Crystal  Symmetry  System  Theory  Volume [Å³/atom]
Nb2Ga0.25Sn0.75C  P6_3/mmc  statistically disordered mixed crystal  DFT (r2SCAN)  15.5